crystal	system	theory	remark	result
TiN (100), bare	hydridodimethylaluminium adsorbed on a full inhibitor layer of butanethiol (bound by BuSH → C4H9S* + ½ H2; 5.6 per nm²), 1.78 nm² cell, gas at 10 Pa	transition-state theory on optB88-vdW//r²SCAN+rVV10	not checked against measurements; its electronic state is in doubt; the reference layer relaxed to a lower form; with estimated vibrations	log10 of the equilibrium fractional coverage by the intact molecule, ignoring reactions (250 °C) -8.2
a-HfO2 slab with 6.7 surface OH per nm²	reaction O-H* + HfCl4 → O-HfCl3* + HCl at a full inhibitor layer of isopropanol (bound by iPrOH + OH* → C3H7O* + H2O; 5.0 per nm²), 1.19 nm² cell, gas at 10 Pa	transition-state theory on optB88-vdW//r²SCAN+rVV10	not checked against measurements; from a constrained structure, not a true saddle; one patch of a glass that a learned potential made; with estimated vibrations	log10 of the rate constant of the reaction from the adsorbed state in s⁻¹ (250 °C) -10.9
bare W(110)	reaction Hf(OiPr)4 → Hf(OiPr)3* + OiPr* (Hf(OiPr)4 = tetraisopropoxohafnium) at a full inhibitor layer of aniline (bound by aniline → C6H6N* + ½ H2; 2.7 per nm²), 1.48 nm² cell, gas at 10 Pa	transition-state theory on r²SCAN+rVV10	not checked against measurements; the product can fall back, so it assumes a further step that takes 1 s; with estimated vibrations	log10 of the net rate per site in s⁻¹, ignoring competing reactions (150 °C) -9.4; log10 of the net rate per site in s⁻¹, ignoring competing reactions (250 °C) -11.1; log10 of the net rate per site in s⁻¹, ignoring competing reactions (350 °C) -12.3
amorphous SiO2 with 4.1 OH per nm²	HfCl4 adsorbed on a full inhibitor layer of phenol (bound by phenol + OH* → C6H5O* + H2O; 4.1 per nm²), 1.45 nm² cell	HSE06-D3(BJ)//r²SCAN+rVV10	not checked against measurements; one patch of a glass that a learned potential made; the slab has a lower form	molecular adsorption energy (negative if bound) -0.68 eV
pristine Ru(0001)	reaction HfCp2Me2 → Hf(C5H5)Me2* + C5H5* (HfCp2Me2 = bis(cyclopentadienyl)dimethylhafnium) at a full inhibitor layer of bis(dimethylamino)dimethylsilane (bound by SiMe2(NMe2)2 → SiC6H17N2* + ½ H2; 1.9 per nm²), less one molecule per cell,, 1.57 nm² cell	r²SCAN+rVV10	an unconfirmed saddle	reacting Hf-C distance at the transition state (shortest of 5) 3.25 Å; reacting Hf-C distance at the transition state (longest of 5) 4.46 Å; reacting Hf-Ru distance at the transition state 3.84 Å; reacting C-Ru distance at the transition state 2.50 Å
pristine Cu(111)	triisobutylaluminium adsorbed on a full inhibitor layer of aniline (bound by aniline → C6H6N* + ½ H2; 5.4 per nm²), less one molecule per cell,, 1.48 nm² cell	rev-vdW-DF2//r²SCAN+rVV10	not checked against measurements	molecular adsorption energy (negative if bound) -0.62 eV